DFT results

crystal; space group; system; theory; result
Al6 Hf1 Ta1; P4/mmm; spin-orbit: if heavy; the Boltzmann equation for a metal (on r2SCAN's electron-phonon coupling, with PBEsol's spin-orbit correction); "electron-phonon resistivity ρe-ph at T = 300 K 16.49 uOhm cm; lowest principal value of ρe-ph at 300 K from r2SCAN with any correction for spin-orbit interaction 14.87 uOhm cm; ρ_max/ρ_min over directions (r2SCAN, SOC-corrected where applicable) 1.42; r2SCAN electron mean free path at 300 K, including any spin-orbit correction 18.9 nm; τ_Drude (300 K, r2SCAN, SOC-corrected where applicable) 31.3 fs; electrical resistivity of a square nanowire 8 nm wide at 300 K (r2SCAN, with any SOC correction) 49.2 uOhm cm"
Bi1 Cu3 La3 Sb3; C2; -; AMSET without the carriers' screening of phonons (r2SCAN's bands fitted to HSE06's, with spin-orbit coupling); "ratio of POP to total scattering rate for holes in the pristine crystal at T = 900 K 95 %; p-type power factor anisotropy at 900 K (AMSET, best-axis peak over worst-axis value at the same doping) 1.1; peak thermoelectric power factor (PF) for holes along the most favorable axis calculated with AMSET at 900 K 64.2 μW/(cm K²); AMSET-predicted p-type electrical conductivity at a carrier density of 10¹⁹ cm⁻³ and T = 900 K 222 S/cm; hole mobility at p = 10¹⁹ cm⁻³ and 900 K (AMSET) 42 cm² V⁻¹ s⁻¹"
Al1 Mo1 P1; Fdd2; -; r²SCAN; volume 14 Å³/atom
Bi2FeCrO6 (bismuth iron chromium oxide); Pc; -; r2SCAN+U; "highest magnetic moment on any atom 3.95 μ_B; μ0M 0.19 T; energy gain of the FM state over the most stable alternative spin configuration -24.9 meV per magnetic atom"
Cu1 Lu1 O2; R-3m; temperature: 300; Boltzmann equation in r2SCAN; "directionally averaged lattice thermal conductivity κL at 300 K from the r2SCAN phonon BTE 20.21 W/(m K); minimum over directions of the r2SCAN lattice thermal conductivity (LTC) at 300 K 19.2 W/(m K); max/min LTC anisotropy at 300 K (DFT-r2SCAN + BTE) 1.15; r2SCAN Boltzmann-equation mean phonon linewidth relative to frequency at 300 K 1.50 %; coherence fraction κC/(κP + κC) at 300 K from r2SCAN BTE calculations 0.46 %"
B4 Mg1 N3 Ti4; P-3m1; -; r²SCAN; volume 9 Å³/atom
Ba3 N4 W1; I-43m; -; r²SCAN; "density ρ 6.84 g cm⁻³; formation energy with respect to competing phases 227 meV atom⁻¹; cohesive energy 5.07 eV per atom"
Cs1 Mn4 O8; Cm; -; r²SCAN; volume 11 Å³/atom
Co1 Ga1 V6; Pm-3; -; isotropic Eliashberg theory in PBEsol; isotropic Eliashberg Tc 16.6 K
Ba3 N2 O5 Ta2; Cmc21; gap: own, wavelength: 589, thickness: 500; r2SCAN with independent particles and r2SCANh's gap; "difference in optical absorption threshold between polarizations 1.35 eV; abs. coeff. (589 nm) 0.00 per μm; theoretical maximum solar cell efficiency for a film 500 nm thick 11.9 %; high-frequency dielectric constant ε∞ in the independent-particle approximation 5.31"
Sc2Tc3Ru; P63/mmc; (11-22) surface; r²SCAN; surface energy γ 2.4 J/m²
gamma2-Mn5Al8; R3m; double counting: fixed, bands: r2scan, kelvin: 600; r2SCAN+DMFT at 600 K with a fixed double counting; "resistivity change with the assumed scattering rate scaled by 0.1 2 %; DMFT-calculated S²/ρ in the PM phase at 600 K 0.3 μW/(cm K²); paramagnetic DMFT electronic thermal conductivity at 600 K 5.4 W/(m K)"
CeHf7O16; P2; temperature: 300; HSE; "largest principal value of the lattice thermal conductivity tensor at 300 K (HSE06, phonon BTE) 8.51 W/(m K); isotopically pure mean κL at 300 K (HSE06, BTE) 7.18 W/(m K); four-phonon scattering fraction for heat-carrying phonons at 300 K (BTE, HSE06) 3.7 %; Λ50 at 300 K (phonon BTE, HSE06) 38.1 nm; a-axis lattice thermal conductivity at 300 K (BTE, HSE06) 8.49 W/(m K); HSE06 phonon thermal conductivity in the b direction at 300 K from Boltzmann transport theory 4.63 W/(m K)"
Bi1 Sc2 Te2; R-3m; -; r²SCAN; bulk modulus K 22 GPa
Ge2 Nd1 Zn2; I4/mmm; (103)-oriented surface; r²SCAN; surface energy γ 0.6 J/m²
Na2 Sn5 Zn1; C2; -; r²SCAN; magnetization M 0.0 Bohr magnetons per atom
Pd5 Sn1 Te2; I4/mmm; -; r2SCAN+rVV10; magnetization M 0.0 Bohr magnetons per atom
Au1 Ga1 In1; R-3m; -; r²SCAN; ΔEf -0.2 eV per atom
ScTiRu2; Fm-3m; -; GGA-PBEsol; volume 15 Å³/atom
Cd1 Cs2 Mo4 O16 Ti1; P-1; (001)-oriented surface; r²SCAN; surface energy γ 0.2 J/m²
Ca4 Sn1 Te5; I4/m; -; HSE; "theoretical min. direct gap 1.74 eV; theoretical fundamental gap including spin–orbit effects 1.61 eV"
NdGaO3; Pnma; (001) surface; r²SCAN; surface energy γ 1.5 J/m²
Y2Mg2Zn15; R-3m; -; r²SCAN; "modulus of rigidity 57 GPa; Young's modulus E 141 GPa"
Ti1 W2; I4/mmm; -; r²SCAN; "modulus of rigidity 62 GPa; Young's modulus E 171 GPa"
Cd6 Cs6 Te11; P1; -; HSE; "theoretical min. direct gap 1.02 eV; theoretical fundamental gap including spin–orbit effects 1.00 eV"
As4 Ru1; P-1; -; HSE; theoretical bandgap 1.2 eV
Au1 In1 Mg2; P4/mmm; -; r²SCAN; "density ρ 7.42 g cm⁻³; formation energy with respect to competing phases 23 meV atom⁻¹; cohesive energy 2.69 eV per atom; N(EF) 0.33 per eV per atom"
Cu3 O11 Ta3 Ti1; C2/c; -; r2SCAN+U; volume 12 Å³/atom
YTaRu4Sn2; P4/mmm; -; r²SCAN; ΔEf -0.5 eV per atom
Si1 Ti1 Zr1; P-62m; -; r²SCAN; ΔEf -0.8 eV per atom
ScMg3B8; P6/mmm; -; phonons alone in r2SCAN, at 300 K; electronic mean free path ℓ at T = 300 K calculated with r²SCAN 13.6 nm
Co1 Fe2 S1 Se2; Pmmn; -; r²SCAN; volume 21 Å³/atom